We ran WC on barium titanium lead oxide (BaTiPb₂O₆) in P4mm (remark: doubtful: it includes the strain energy of another functional's geometry) and found that its enthalpy of formation is -2.04 eV atom⁻¹.
We ran HSE06 on strontium manganese phosphide (SrMnP) in P4/nmm and found that its magnetic moment is 1.34 μ_B/atom.
We ran mBJ on BaAg₂SiO₃Se in Cmm2 and found that its electron effective mass is 0.46 m0.
We ran GGA-PBEsol on intermetallic Ti₃MoPd₂ in P-3m1 (at 16 gigapascals) and found that its mean density of states in a window of roughly ±0.4 eV centred on EF is 0.936 states/eV per atom.
We ran PET-OMAD-S (machine-learned potential) on Pb₃SnS₂Se₂ in Pmm2 and found that its lowest optical phonon frequency at Γ (imaginary shown as negative) is -96.70 cm^-1.
When Cr₃HfCN₃ in P4/mmm is calculated with PET-OMat-S (machine-learned potential), the VRH shear modulus G is 118.4 GPa, the aggregate Young's modulus Y (VRH) is 300.7 GPa, the C11 is 469.5 GPa, the C12 is 110.0 GPa, the C13 is 99.32 GPa and the C33 is 407.2 GPa.
We ran GGA-PBEsol on intermetallic Co₂Ag₂CuIr in C2/m and found that its ⟨dNN⟩ (Ir site, 12-fold coordination) is 2.715 Å.
When intermetallic HfPt₂ in I4/mmm is calculated with LDA, the mean density of states in a window of roughly ±0.2 eV centred on EF is 0.565 states/eV per atom and the average electron speed at the Fermi level is 4.157 10⁵ m/s.
We ran AM05 on Ba3ZnS4 in R-3c and found that its electron effective mass is 0.78 m0.
When Sc₄CSeS₂ in F222 is calculated with v2-sregTM, the mean density of states in a window of roughly ±0.4 eV centred on EF is 0.373 states/eV per atom.
We ran LDA on Y2Mn3NiSi4 in P-4m2 (remark: doubtful: it includes the strain energy of another functional's geometry) and found that its enthalpy of formation is -0.70 eV atom⁻¹.
We ran GGA-PBEsol on MnPd2Al in I4/mmm and found that its enthalpy of formation is -0.56 eV atom⁻¹.